ωB97X-D3(BJ) run on reaction of MoOCl₂F₂ with HF to form MoOClF₃ and HCl in the gas phase finished: molar reaction entropy ΔrS at T = 298 K and p = 1 bar = 8.0 J/(mol K), change in zero-point energy on reaction = -3.8 kJ mol⁻¹
r²SCAN run on amorphous ternary oxide containing indium and gallium in a mole ratio of 1 to 2, O atom (bonded to 3 Ga; 3.17 Å from the defect) at an O vacancy (charge +2; the missing O was bonded to 3 Ga; nearest metals Ga at 1.9 Å, Ga at 2.2 Å, Ga at 2.6 Å, In at 2.8 Å and Ga at 3.1 Å) (remark: such values missed their lab check; a learned potential made the glass; includes a lasting rearrangement of the glass) finished: oxygen-17 quadrupolar coupling C_Q = 4.81 MHz, EFG asymmetry parameter η = 0.65
r²SCAN+rVV10 run on β-Si₃N₄(0001) slab capped with 6.0 NH₂/nm² and 6.0 NH/nm², etch step (*N)2(*NH)Zr(NH2) + HF(g) + H2O(g) → (*N)2(*NH)ZrF + H2O(g) + NH3(g) (HF replacing NH2, with H2O as the proton's relay; Zr in place of the reacting Si atom; the site also has a dative bond to *NH), cell area 1.50 nm² finished: change in supercell dipole along the outward surface normal, from the pre-reaction surface to the post-reaction surface free of gaseous products = -0.22 e Å
PBEsol run on (1̄11)-oriented monoclinic ZrO₂ with a bare surface, band of the antisymmetric C-H stretch of CH3 bonded to N (the lower in wavenumber of 2 such; one mode per cell) at the reacting site after the step SiMe3(NMe2) → SiMe3* + NMe2*, 1.3 nm² surface cell (remark: not checked against measurements; the product may have lower forms; rough, from few k-points) finished: per-cell infrared absorption intensity summed over x and y in the surface plane = 91 km/mol
HSE06 (partly with r²SCAN force constants) + T-matrix and Boltzmann transport run on β-gallium oxide, K-on-Ga substitution (KGa), octahedral Ga position, defect charge -2, N_defect = 1 x 10^20 cm^-3, carrier scattering of phonons omitted (remark: the same calculation in r2SCAN missed its lab check on dopants that give free carriers; the longest shear waves are probably too slow) finished: avg. phonon-defect scattering rate (ΔM only, f = 1 THz) = 0.015 ns⁻¹
r²SCAN ΔSCF run on amorphous ternary oxide containing gallium and zinc in a mole ratio of 5 to 1, O atom (neighbours Ga at 1.83 Å (which has 4 O), Ga at 1.86 Å (4 O), Ga at 1.99 Å (5 O); 2.38 Å from the defect) at an O vacancy holding one H (charge +1; as H on metal; the missing O was bonded to 3 Ga; nearest metals Ga at 1.7 Å, Ga at 2.3 Å, Ga at 2.5 Å, Ga at 2.9 Å and Ga at 3.3 Å) (remark: not checked against measurements; a learned potential made the glass; without the cell's charged background, about 0.2 eV higher per unit of positive charge) finished: ΔEB(O 1s) with respect to the pristine-film O average = 0.29 eV
PW6B95-D3(BJ)//ωB97X-D3(BJ) run on the product complex of the gas-phase reaction CoCp(CO)2 + SiH(OSiH3)3 → CoH(CO)2 + Si(OSiH3)3(cyclo[CHCHCHCHCH]), singlet; second reactant: a molecular model of a hydride; surface modeled: silica (remark: not checked against measurements) finished: H_rel (298 K, separated reactants as zero) = 77.0 kJ mol⁻¹
HSE06 run on 3C-SiC (F-43m), Fe on C's site, charge +3, 3 unpaired electrons, Fe relaxed off the site, like an interstitial beside a vacancy (remark: from a small supercell, whose images affect the defect strongly) finished: Fe–C distance for the 3 nearest C atoms among the neighbors of Fe and of its initial site = 2.05 angstrom, Fe–C stretching force constant for the 3 nearest C atoms among the neighbors of Fe and of its initial site = 7.0 eV/Å², Fe–Si distance for the 3 nearest Si atoms among the neighbors of Fe and of its initial site = 2.22 angstrom, Fe–Si stretching force constant for the 3 nearest Si atoms among the neighbors of Fe and of its initial site = 11.1 eV/Å², 4th shortest Fe···Si contact distance among Si atoms adjacent to Fe or to its initial position = 3.51 angstrom, stretching constant k(Fe–Si) for the 4th nearest Si among atoms neighboring Fe or its starting site = -0.5 eV/Å²
r²SCAN run on Mg at the (11-23)[1-100] symmetric tilt grain boundary in hcp Ru, substituting for Ru 1.7 Å from the boundary plane, one solute atom per 0.83 nm² (remark: this method missed its lab check) finished: solute binding energy relative to a substitutional site in bulk Ru, negative if bound = -0.51 eV
r²SCAN run on pentatitanium trisilicide (P6₃/mcm), Cl at a vacancy trap on the Si sublattice, chlorine with 9 Ti and 2 Si in its coordination shell finished: Bader charge on Cl = -1.12 e, volume of the Cl atom's Bader basin = 18.4 Å^3
HISS + one-dimensional multiphonon theory with HSE06 coupling run on CuAu-I ordered InGaAs₂ (P4̄m2), Ti-on-Ga substitution (TiGa), total spin moment of 0 μB in the +1 charge state and 1 μB in the 0 charge state (remark: a lower electronic state was found; one charge would lose its carrier to a band; other routes probably dominate; such values missed their lab check badly, and real capture can be far faster) finished: direct multiphonon hole capture cross-section at room temperature, charge state 0 = 2.8e-21 cm²
ωB97M-V/SMD//B3LYP-D4 run on fourth intermediate in the aqueous cleavage of the Ta-O bond of TaO(OH)2-OTaO(OH)2 (a cluster model of Ta2O5) by HO2⁻ (keeping its O-O bond), 3 further explicit waters, etchant at 1 mol/L, a path on which the metal first binds the new group; at this point: with the bond whole and a new group other than water on the metal finished: Wiberg bond index (WBI) for the Ta-O bond to the departing group = 0.45, intrinsic atomic orbital (IAO) charge on the Ta center = 1.94 e, partial charge on the leaving oxygen from intrinsic atomic orbital analysis = -0.82 e
LAK ΔSCF on r²SCAN geometries run on amorphous ternary oxide containing gallium and zinc in a mole ratio of 1 to 1, Ga atom (neighbours O at 1.85, 1.85 and 1.92 Å; H at 1.54 Å; nearest metal Ga at 3.08 Å; 1.54 Å from the defect) at an O vacancy holding two H (charge 0; as two H on metals; the missing O was bonded to 2 Ga and 1 Zn; nearest metals Ga at 1.7 Å, Ga at 2.9 Å, Ga at 3.1 Å, Zn at 3.6 Å and Ga at 3.7 Å) (remark: not checked against measurements; a learned potential made the glass; includes a lasting rearrangement of the glass) finished: ΔEB(Ga 2p) with respect to the pristine-film Ga average = -0.19 eV
PBE0-D3(BJ)/SMD//B3LYP-D4 with no outer waters run on aqueous conversion of [ZnI2(H2O)2] (tetrahedral, singlet) to [ZnI2(H2O)4] (octahedral, singlet), mass-balanced with liquid-phase water (remark: not checked against measurements) finished: standard Gibbs energy difference (products − reactants) at 25 °C = 39.1 kJ mol⁻¹
r²SCAN+rVV10 run on F-terminated m-HfO₂(1̄11) (18.3 F nm⁻²), ligand transfer F* + SnCl2 → Cl* + SnFCl, which hands Cl to a top Hf atom (originally bonded to 5 F and 3 O), 1.31 nm² supercell (remark: the product has a lower form; the starting site has a lower form; the surface is metastable, as it has a lower form) finished: difference in zero-point vibrational energy between the separated products and the separated reactants = 0.00 eV
TASK run on an N vacancy with added F near the interface of Si3N4 on the polar faces of Al0.25Ga0.75N, 1.2 Å into the amorphous Si3N4 from interface 1, the metal face, (0001), of Al0.25Ga0.75N against Si3N4 (remark: one site in one model; the same calculation in HSE06 missed its lab check) finished: (+2/0) charge transition level above the VBM of Al₀.₂₅Ga₀.₇₅N = 2.20 eV
harmonic transition-state theory on RPBE//rev-vdW-DF2 run on the reaction SiH2CH3* → SiHCH3* + H* on Mo/Si-terminated tetragonal MoSi2(110) finished: log10 of the rate constant of the forward reaction in s⁻¹ at 200 °C = 10.5, log10 of the rate constant of the forward reaction in s⁻¹ at 300 °C = 10.9, log10 of the rate constant of the forward reaction in s⁻¹ at 400 °C = 11.3, 300 °C reverse rate constant per site at unit coverages, log10(k/s⁻¹) = 7.7
r²SCAN+rVV10 run on cubic zinc-blende ZnS with 41.7% of the cations substituted by Cd, fully relaxed, single Zn₂₈Cd₂₀S₄₈ SQS finished: ECN(Zn) = 4.0, average bond distance of Zn to its bonded neighbors = 2.339 angstrom, ECN(Cd) = 4.0, average bond distance of Cd to its bonded neighbors = 2.517 angstrom, ECN(S) = 3.9, average bond distance of S to its bonded neighbors = 2.397 angstrom
rev-vdW-DF2 run on hydroxylated wurtzite ZnO(0001), with 5.6 bridging OH per nm², ordered monolayer of the silanetriol C8H20O3Si (O-H* + R-Si(OH)3 → O-Si(OH)2R* + H2O, R = octyl), 3.7 molecules per nm², 2 per cell (remark: not checked against measurements; the polar slab has an unscreened field; the silanes aren't cross-linked; protons moved, so the layer isn't quite the equation's product; includes a rearrangement of the surface) finished: reaction energy per molecule relative to the uncoated surface and gas-phase molecules (negative = favorable) = -2.08 eV, area-normalised energy of reaction between the uncoated substrate and the vapour (negative when exothermic) = -7.7 eV/nm²
HSE06 (partly with r²SCAN force constants) + T-matrix and Boltzmann transport run on zinc-blende ZnTe, As-on-Te substitution (AsTe), net charge -1 per defect, number density 1 x 10^20/cm^3, scattering by free charge carriers excluded (remark: the same calculation in r2SCAN missed its lab check on dopants that give free carriers; the defect's scattering is probably a little low) finished: average phonon-defect scattering rate at 0.5 THz due to force-constant changes only = 0.0067 ns⁻¹, average phonon-defect scattering rate at 1 THz due to force-constant changes only = 0.28 ns⁻¹, average phonon-defect scattering rate at 1.5 THz due to force-constant changes only = 6.1 ns⁻¹, average phonon-defect scattering rate at 2 THz due to force-constant changes only = 10 ns⁻¹
transition-state theory on r²SCAN+rVV10 run on hydroxylated α-Al2O3(0001), with 15.3 bridging OH per nm², reaction O-H* + TaF5 → O-TaF4* + HF (first ligand exchange), 1.37 nm² cell (remark: this method missed its lab check on barriers) finished: common logarithm of the rate coefficient in s⁻¹ for reaction from the adsorbed state at T = 100 °C = 3.5, common logarithm of the rate coefficient in s⁻¹ for reaction from the adsorbed state at T = 200 °C = 5.1, common logarithm of the rate coefficient in s⁻¹ for reaction from the adsorbed state at T = 300 °C = 6.2, common logarithm of the rate coefficient in s⁻¹ for reaction from the adsorbed state at T = 400 °C = 6.9
HSE06 run on hafnium silicate (I4₁/amd), Sb-on-Hf substitution (SbHf), charge 0, spin 1/2, about D2d symmetry, nucleus: O with 1 Si at 1.62 Å and 2 Hf at 2.11 to 2.27 Å, 4.54 Å from the atom with the most spin, mean of 4 alike (remark: this charge is never the stable one) finished: ¹⁷O HFC principal value Aii (lowest in magnitude) = -5.18 MHz, principal component of A(¹⁷O) with the second-largest magnitude = -5.24 MHz, ¹⁷O A-tensor eigenvalue of largest magnitude = -10.7 MHz, core-polarization contribution to the ¹⁷O isotropic hyperfine coupling constant = 1.35 MHz
r²SCAN on HSE06 geometries run on zinc-blende boron nitride, pair made of a C-on-N substitution and a Mg-on-B substitution (CN–MgB), charge +1, spin 1/2, about C1 symmetry, nucleus: N with 3 B at 1.50 to 1.52 Å and 1 Mg at 1.86 Å, 2.91 Å from the atom with the most spin (remark: probably depends on the cell's size; in a test radical the isotropic part was over 25% off the all-electron value) finished: isotropic part of the nitrogen-14 hyperfine tensor = 2.93 MHz, axial part b of the ¹⁴N hyperfine interaction (A∥ = a_iso + 2b) = 3.40 MHz
r²SCAN-D4//ωB97X-D3(BJ) run on gas-phase insertion SiH(N(CH3)2)3 + SiF2 → CH3N(CH3)Si(N(CH3)2)(SiHF2)N(CH3)CH3 finished: ΔH_rxn at 298 K = -138.6 kJ mol⁻¹